formula	symmetry	theory	remark	GeSiO<sub>4</sub>–SnSiO<sub>4</sub> mixing energy (P21 endmembers as reference) [meV per atom]
SnGeSi<sub>2</sub>O<sub>8</sub>	P1	DFT (LDA)	doubtful: it includes the strain energy of another functional's geometry	2.328